When BaCuAg2In (I4mm, tetragonal) (+1.5% uniaxial strain along [001]) is calculated with r2SCAN, the mean transverse normal strain is -0.573 %.
We ran r2SCAN on MoAlF6 (Fm-3m) and found that its cell volume per atom is 14.2 Å³ per atom.
When Sn4AsP3 (Pm-3m) is calculated with PBEsol, the calculated band-gap energy is 0.00 eV.
When BaAu3Ga (I4mm, tetragonal) is calculated with r2SCAN, the cell volume per atom is 23.6 Å³ per atom.
When U3Si (I4/mmm, tetragonal) is calculated with MACE-MPA-0 (machine-learned potential), the Debye temperature from elastic constants is 219.0 K.
We ran HSE06+BSE on MgHfO3 (R-3, rhombohedral) and found that its electron–hole binding energy of the lowest direct excitonic state is 0.997 eV, its lowest optically allowed excitonic transition energy is 5.880 eV and its BSE refractive index at 589 nm is 2.030.
When MgZr3O (Cmcm) is calculated with HSE06, the calculated band-gap energy is 0.00 eV.
When HoPo (I4/mmm, tetragonal) (+3% biaxial strain in the (001) plane) is calculated with PBEsol (remark: doubtful: the cells may be in different spin or electronic states, so their differences needn't come from the stated change), the DOS within ~0.4 eV of E_F is 2.676 states/eV per atom, the highest spin magnetic moment among all atomic sites is 3.315 Bohr magnetons and the E_strained − E_unstrained is 30.24 meV atom⁻¹.
When Pb3HgTe4 (P4/mmm, tetragonal) is calculated with LDA, the enthalpy of formation is -0.26 eV atom⁻¹.
When AgCuCd4 (C2/m) is calculated with PBEsol (remark: without LO-TO splitting), the top zone-centre optical mode is 171 1/cm.
When ZrPtO4 (I4_1md, tetragonal) is calculated with SCAN, the m_e* is 1.13 m_0.
When CaPdSi2Ge (I4mm, tetragonal) is calculated with GAM (remark: doubtful: it relaxed to a cell whose proportions differ from the given one's by over 8%), the calculated band-gap energy is 0.00 eV.
When Sr2AlNbO6 (P4/mmm) (+1% uniaxial strain along [001]) is calculated with HSE06, the cell volume per atom is 12.0 Å³ per atom.
We ran PET-MAD-S 1.6 (machine-learned potential) on Nb2VSiGe5 (C2, monoclinic) and found that its Hill shear modulus is 113.9 GPa, its VRH Young's modulus is 269.0 GPa, its polycrystalline Poisson's ratio ν (Hill average) is 0.181, its speed of sound (longitudinal, polycrystalline) is 6.222 km s⁻¹, its v_t (polycrystal) is 3.882 km s⁻¹ and its Debye temperature from elastic constants is 512.5 K.
We ran OFR2 on L12 PdCu3 (Pm-3m) and found that its enthalpy of formation is -0.09 eV atom⁻¹.
When Mn2CoAl3 (P4/mmm, tetragonal) is calculated with PBEsol, the orbital magnetic moment of the most magnetic element is 0.029 Bohr magnetons, the polycrystalline Poisson's ratio ν (Hill average) is 0.237, the speed of sound (longitudinal, polycrystalline) is 7.033 km s⁻¹, the v_t (polycrystal) is 4.126 km s⁻¹ and the Debye temperature from elastic constants is 590.9 K.
When SrAu3Ga (I4mm, tetragonal) is calculated with PBEsol, the lattice parameter along the a axis is 4.505 Å, the crystal density is 11.53 g/cm^3 and the mean distance to the closest neighbouring atom is 2.673 Å.
When Lu6Se5 (C2/m, monoclinic) (-0.8% biaxial strain in the (001) plane) is calculated with PBEsol, the cell volume per atom is 22.3 Å³ per atom.
We ran GFN1-xTB (tight binding) on GeSi13 (Cm, monoclinic) and found that its calculated lowest direct bandgap is 0.586 eV.
When GeH2ClI (Pna2_1, orthorhombic) (at 4 GPa) is calculated with rVV10, the cell volume per atom is 18.9 Å³ per atom.
We ran PBEsol on CsKZnPb (Ama2) (on the lattice of CsKCdPb) and found that its compression modulus is 10 GPa.
When Pd3SeS3Te2 (P3m1) is calculated with r2SCAN+D3(BJ), the cell volume per atom is 19.7 Å³ per atom.
We ran r2SCAN on MnZnGa4O8 (F-43m, cubic) (+2% biaxial strain in the (111) plane) and found that its net spin moment is 0.36 Bohr magnetons per atom.
When RbAgF6 (R-3, rhombohedral) is calculated with G0W0+BSE, the electron–hole binding energy of the lowest direct excitonic state is 4.167 eV and the lowest optically allowed excitonic transition energy is 4.446 eV.